DFT results

LAK on r²SCAN geometries predicts that an In atom (bonded to 5 O; 3.96 Å from the defect) at an O vacancy (charge 0; the missing O was bonded to 2 In and 1 Ga; nearest metals Ga at 1.6 Å, In at 1.8 Å, In at 2.4 Å, Ga at 3.4 Å and In at 3.6 Å) in reduced-density amorphous InGaZnO₄ (ρ = 4.75 g cm⁻³) (remark: such values missed their lab check, which had only other elements; a learned potential made the glass) has a C_Q (e²qQ/h) of ¹¹⁵In of 227 MHz.